Simulation summary

compound & space group & system & method & remark & result \\
\hline
ZnSrO₂ (100) surface & Pnma & 14.5 Å film & GGA-PBEsol & doubtful: the cells may differ in a second way, such as a distortion that only some of them made, so their differences needn't come from the stated change & EA 4.2 eV \\
NaO4I & C2/c & Li substituting for Na, 1 in 4 & HSE06@PBE & - & calculated largest eigenvalue gap in the neighborhood of the Fermi level 4.064 eV; calculated gap between the highest occupied and lowest unoccupied levels 4.064 eV \\
Nb₃AgO₈ & Cm & - & optB86b-vdW & doubtful: it includes the strain energy of another functional's geometry & formation energy -2.5 eV atom⁻¹ \\
IrMgO₄ & Pnc2 & S_O defect (next to 2 Ir and 1 Mg), 1 in 16 & r2SCAN+rVV10 & - & D(E) averaged from about 0.4 eV below to about 0.4 eV above EF 0.637 states/eV per atom \\
HfZn3Ga3 & R-3m & - & HSEsol & - & D(E) averaged from about 0.4 eV below to about 0.4 eV above EF 0.230 states/eV per atom; GH 53.96 GPa; isotropic Young's modulus in the Voigt–Reuss–Hill (VRH) scheme 134.8 GPa; elastic stiffness constant C11 193.7 GPa; elastic stiffness constant C12 58.67 GPa; elastic stiffness constant C13 35.55 GPa \\
ZrTl₄S₄ & C2/m & Cs_Tl defect (4-fold site), 1 in 12 & DFT-LDA & doubtful: it includes the strain energy of another functional's geometry & substitution energy -1.4 eV \\
NiV₅ (010) surface & Cmmm & 6.0 Å film & HSE & - & D(E) averaged from about 0.2 eV below to about 0.2 eV above EF 1.193 states/eV per atom \\
Sc₁₀As₃Se₃ & P6̄2m & neutral As_Sc defect (5-fold site), 32-atom cell, from the pure elements & GGA-PBEsol & - & formation energy E_f 0.3 eV \\
Ca3PtGa3Sn2 & P31m & neutral Sn vacancy, 27-atom cell, from the pure elements & HSE & doubtful: it includes the strain energy of another functional's geometry & formation energy E_f 0.8 eV \\
Zr₃SOSe₃Te & Cm & - & r2SCAN+D3(BJ) & - & ρ 5.010 g/cc; average nearest-neighbor distance 2.465 Å; unit-cell edge length a 14.52 Å; cell length b 3.676 Å; unit cell dimension c 9.017 Å; conventional-cell β 109.0 degrees \\
SnVGe & P3₂12 & - & r2SCAN+rVV10 & - & V/N 17 Å³ per atom \\
HfCu₂S₃ & P2₁/m & - & GGA-PBEsol & without LO-TO splitting & highest Γ-point phonon frequency 405 1/cm \\
Ir₃Hf₂Mg (101) surface & P4/mmm & 9.0 Å film & DFT-LDA & - & workfunction 4.0 eV \\
InZn₂Mg₃ & - & slab cut parallel to the (110) plane, about 9 Å thick (on the ordered crystal's own axes), with Ag for the outermost Mg & SG4 & - & calculated band gap 0.0 eV \\
Pd₄Nb (100) surface & I4/m & 6.2 Å film & DFT-LDA & - & workfunction 4.9 eV \\
Co₄Nb₃TaP₄ & Pm & - & GGA-PBEsol & - & formation energy -1.0 eV atom⁻¹ \\
Cd₃Se₂Te (010) surface & Cc & 11.4 Å film & HSE & - & ionization potential (IP) 6.0 eV \\
Rh₅ZrSi & P4/mmm & neutral Arᵢ defect, 28-atom cell & AM05 & - & D(E) averaged from about 0.4 eV below to about 0.4 eV above EF 0.754 states/eV per atom \\
Cr₂NbTaB₄ & Cm & - & r²SCAN & - & V/N 10 Å³ per atom \\
Ga₂Ni₄TiSc & Amm2 & - & GGA-PBEsol & - & D(E) averaged from about 0.4 eV below to about 0.4 eV above EF 0.690 states/eV per atom \\
Cu₆Se₃SCl₄ & R3 & - & MACE-MPA-0 (machine-learned potential) & - & GH 6.55 GPa; isotropic Young's modulus in the Voigt–Reuss–Hill (VRH) scheme 18.60 GPa; Γ-point frequency of the computational cell's topmost phonon branch 321.7 1/cm; energy of mixing ΔE_mix (reference states: Cu₃Se₂Cl₂ and Cu₃S₂Cl₂, both in space group I213) 2.047 meV/atom; Poisson's ratio (Hill) 0.419; polycrystalline longitudinal sound velocity 3.384 km/s \\
RbIO₂F₂ (100) surface & Pca2₁ & 4.2 Å film & HSE & - & EA 1.9 eV \\
LaYTl2S4 & P2/m & neutral La-on-Tl antisite (site 1 of 2), 32-atom cell & r²SCAN & doubtful: the moment doesn't fit the electron count, so bands are partly filled on this k-mesh & net spin magnetic moment per cell 1.168 μ_B; largest on-site spin moment 0.315 μ_B \\
CsTl2NbTe4 & I-42m & (100) surface, 16.4 Å film & GGA-PBEsol & - & ionization potential (IP) 5.2 eV \\
triclinic WCuO₄ (110) surface & - & 3.4 Å film & HSE & not the ground state & ionization potential (IP) 8.6 eV \\
Cu₈Au & I4/mmm & - & HSE & - & D(E) averaged from about 0.2 eV below to about 0.2 eV above EF 0.222 states/eV per atom \\
MnRh2Si & Fm-3m & - & SOGGA & - & net magnetization 1.1 μB/atom \\
WCs₂Br₆ (110) surface & Fm3̄m & 11.2 Å film & GGA-PBEsol & - & calculated band gap 0.0 eV \\
AlCsTe₂ & C2 & As_Te defect (4-fold site), 1 in 16 & HSE & - & calculated largest eigenvalue gap in the neighborhood of the Fermi level 1.602 eV; calculated gap between the highest occupied and lowest unoccupied levels 1.302 eV; net spin magnetic moment per cell 1 μ_B; largest on-site spin moment 0.407 μ_B \\
Bi₅La₃Mg & P6₃/mcm & - & r²SCAN & - & D(E) averaged from about 0.4 eV below to about 0.4 eV above EF 0.566 states/eV per atom \\
Ca2PtPd3Ga4 & P-4m2 & neutral Ga-on-Pd antisite (4-fold site), 30-atom cell & HSE & - & D(E) averaged from about 0.4 eV below to about 0.4 eV above EF 0.397 states/eV per atom \\
AgMnO2 & C2/m & (100) surface, 10.7 Å film & r²SCAN & not the ground state & largest on-site spin moment 3.472 μ_B \\